DFT results

Formula; System; Method; Remark; Result
glassy Sc2O3; reaction Sc-O + HF → Sc-F + H-O of one molecule with one Sc-O bond, one reaction site selected for a low transition state, bond length 2.18 Å, 7 O on the attacked Sc, 4 Sc on the leaving O, angles to that bond at O of 98°, 104° and 143°; PBE0-D3(BJ) on r²SCAN+rVV10 geometries; "the same calculation in r2SCAN+rVV10 missed its lab check on reaction energies; a learned potential made the glass; other bonds change too; the search is unsure in glasses with a metal; the molecule falls apart with no barrier; the attacked bond doesn't fully break"; reaction energy (from the free gas and the empty glass, negative if favourable) -1.12 eV
adsorbed Si(CH3)3 splitting into adsorbed Si(CH3)2 and CH3 on the η2-CuAl(001) slab (Al/Cu-terminated, axes b < c < a); -; RPBE//rev-vdW-DF2; not checked against measurements; reaction energy (each species adsorbed separately) -0.07 eV
AlH2(CH3)_ads → AlH(CH3)_ads + H_ads on aluminum-terminated NiAl(100); -; rev-vdW-DF2; this method puts whole depositions too far uphill; reaction energy (each species adsorbed separately) -0.14 eV
Si0.5Ge0.5(100)-(2×1), with one Cl on each dimer atom; etch step Cl(g) → Cl (on the site's own Ge), with none of the surface's bonds parted, though Ge-Ge is stretched to 3.0 Å (the first reaction of Cl• near the Ge-Si dimer bond of (*Ge)2(*SiCl)GeCl), before the step the site Ge has bonds of 2.16 (to Cl), 2.44 and 2.45 (to Ge) and 2.47 Å (to Si), 1.22 nm² slab cell; rev-vdW-DF2//r²SCAN+rVV10; "not checked against measurements; a structure isn't fully relaxed; its electronic state is in doubt; one random arrangement of the alloy; without the halogen atom's spin-orbit coupling"; reaction energy (from the separated reactants to the product) -1.59 eV
CH3CH2I* decomposition to CH2CH2I* + H* over Ir(111) in the presence of coadsorbed ethylcyclopentadienyl (EtCp) at 1.9 nm⁻²; surface cell area 1.61 nm²; optB88-vdW//rev-vdW-DF2; not checked against measurements; reaction energy (each species adsorbed separately) 0.10 eV
HCOOH(a) → COOH(a) + H(a) on the Ru(0001) surface with a preadsorbed fluorine density of 11.8 atoms/nm²; surface cell area 1.02 nm²; rev-vdW-DF2; not checked against measurements; reaction energy (each species adsorbed separately) 1.00 eV
α-cristobalite SiO2(101) at a hydroxyl coverage of 4.9 nm⁻² (one OH per silanol Si); "reaction O-Al(iBu)2* + H2O → O-Al(iBu)(OH)* + isobutane (co-reactant's ligand exchange; following O-H* + Al(iBu)3 → O-Al(iBu)2* + isobutane; the grafted Al is bonded to one O and one OH of the surface), 1.63 nm² supercell"; r²SCAN+rVV10; not checked against measurements; "reaction energy (from the separated reactants to the separated products) -1.07 eV; reaction energy (from the separated reactants to the separated products, at the best site found) -1.89 eV; reaction energy (from the separated reactants to the adsorbed products, before desorption) -1.48 eV; desorption energy of the gaseous product 0.41 eV"
the reaction SiCl(CH3)3* → SiCl(CH3)2* + CH3* on Ni(111); -; optB88-vdW//rev-vdW-DF2; not checked against measurements; reaction energy (each species adsorbed separately) -0.38 eV
bare Mo(110) surface; reaction CoCp2 → Co(C5H5)* + C5H5* (dissociative adsorption), 1.12 nm² surface cell; RPBE//r²SCAN+rVV10; not checked against measurements; reaction energy (from the separated reactants to the product) -2.71 eV
glassy Hf2Si2O5N2; reaction Hf-O + NH3 → Hf-NH2 + H-O of one molecule with one Hf-O bond, at one 1.89 Å bond picked as typical, with the attacked Hf bonded to 3 O and 2 N, and the leaving O to 1 Si and 1 Hf at an angle of 157° to the bond; r²SCAN+rVV10; "this method missed its lab check on reaction energies; a learned potential made the glass; the search is unsure in glasses with a metal; the attacked bond doesn't fully break"; reaction energy (from the free gas and the empty glass, negative if favourable) 1.09 eV
SiBCN (amorphous, 8 at% H, model formula Si28B24N54C8H10); reaction Si-C + CH3OH → Si-OCH3 + H-C of one molecule with one Si-C bond, one typical bond, r = 1.81 Å, θ(Si–C–X) = 81°/104°/132°, nearest neighbors of attacked Si: 2 N and 2 C, of leaving C: 2 B and 2 Si; r²SCAN+rVV10; "this method missed its lab check on reaction energies; the glass is a bond-switching model; other bonds change too; this glass's gap and easiest reactions may be those of defects; the attacked bond doesn't fully break"; reaction energy (from the free gas and the empty glass, negative if favourable) 1.97 eV
dissociation of adsorbed N2H4 into 2 adsorbed NH2 on Rh(111) at a F precoverage of 11.9 nm⁻²; surface cell area 1.01 nm²; r²SCAN+rVV10//rev-vdW-DF2; "not checked against measurements; the layer rearranges into a higher form than its reference, and a lower one may exist; the slab's lower magnetic state isn't used"; reaction energy (each species adsorbed separately) 0.44 eV
dissociation of adsorbed CCHCHCC to adsorbed CHCHC and C2 on Sc/Si-terminated ScSi(010) (c < a < b setting); -; optB88-vdW//rev-vdW-DF2; not checked against measurements; reaction energy (each species adsorbed separately) -0.23 eV
*CH3CH → *CH3C + *H on the Al/Ru-terminated RuAl(110) facet; -; rev-vdW-DF2; not checked against measurements; reaction energy (each species adsorbed separately) -0.82 eV
the reaction Ti(CH3CH(CH3)O)3(CH3C(CH3)O)* → Ti(CH3CH(CH3)O)3* + CH3C(CH3)O* on Si/Ti-terminated C54-TiSi2(131) (axes a < b < c); -; r²SCAN+rVV10//rev-vdW-DF2; this method puts whole depositions too far uphill; reaction energy (each species adsorbed separately) -1.16 eV
Mo3Si(110) surface reaction CH2N* → HCN* + H* (Si-terminated slab, 17.7 at./nm² of preadsorbed Si); surface cell area 1.35 nm²; optB88-vdW//rev-vdW-DF2; "not checked against measurements; the surface itself rearranges; the layer rearranges into a higher form than its reference, and a lower one may exist; the layer rearranges into a lower form than its reference; the search may have missed a lower arrangement of the layer"; reaction energy (each species adsorbed separately) 0.48 eV
PSG with a cation fraction P/(P + Si) of 1/9 (model Si32P4O74); reaction P-O + HBr → P-Br + H-O of one molecule with one P-O bond, attack on P in one PO4 unit, breaking a representative 1.56 Å bond to the O that bridges 1 P and 1 Si at 127°; PBE0-D3(BJ) on r²SCAN+rVV10 geometries; "the same calculation in r2SCAN+rVV10 missed its lab check on reaction energies; the glass is a bond-switching model"; reaction energy (from the free gas and the empty glass, negative if favourable) 0.64 eV
reaction Pt(CO)* → Pt* + CO* on Si-terminated PtSi(011) (axes b < a < c) precovered with 5.1 Cl per nm²; surface cell area 1.58 nm²; RPBE//rev-vdW-DF2; "this method puts whole depositions too far uphill; the surface itself rearranges"; reaction energy (each species adsorbed separately) 1.60 eV
the reaction CH3N(CH3)CH2CH2N* → CH3N(CH2)CH2CH2N* + H* on Al-terminated Ni2Al3(10-11); -; optB88-vdW//rev-vdW-DF2; not checked against measurements; reaction energy (each species adsorbed separately) -0.62 eV
amorphous InGaZnO4; reaction Zn-O + NH3 → Zn-NH2 + H-O of one molecule with one Zn-O bond, at one 1.97 Å bond picked as typical, with the attacked Zn bonded to 5 O, and the leaving O to 1 Ga, 1 Zn and 1 In at angles of 99° and 126° to the bond; r²SCAN+rVV10; "this method missed its lab check on reaction energies; a learned potential made the glass; other bonds change too; the search is unsure in glasses with a metal; the attacked bond doesn't fully break"; reaction energy (from the free gas and the empty glass, negative if favourable) 1.37 eV
InP (110) surface, otherwise clean; reaction H* + H* → H2(g) (recombinative desorption) at two bonded surface atoms (In-H and P-H), 1.47 nm² surface cell; ωB97M-V//r²SCAN+rVV10; not checked against measurements; "reaction energy (to the separated products) 0.38 eV; reaction energy (to the adsorbed products, before desorption) 0.25 eV; desorption energy of the gaseous product 0.12 eV"
the reaction SiI3CH3* → CH3* + SiI3* on Si-terminated HfSi(210) (axes b < c < a); -; r²SCAN+rVV10//rev-vdW-DF2; "not checked against measurements; an adsorbate has partly split"; reaction energy (each species adsorbed separately) 0.27 eV
Zr–Cl bond cleavage in ZrCl* on Al-terminated D0₂₃-ZrAl3(110); -; RPBE//rev-vdW-DF2; this method puts whole depositions too far uphill; reaction energy (each species adsorbed separately) 0.86 eV
(111) surface of silicon with one F atop every top-layer Si atom; "etch step (*Si)2SiF2 + Cl(g) → (*Si)SiClF2 + *Si• (Cl• breaking the Si-Si back bond; once the site has reacted with 1 F2), 1.15 nm² surface cell"; rev-vdW-DF2//r²SCAN+rVV10; "not checked against measurements; an adsorbed atom starts beneath the surface; its electronic state is in doubt; without the halogen atom's spin-orbit coupling"; reaction energy (from the separated reactants to the product) -2.27 eV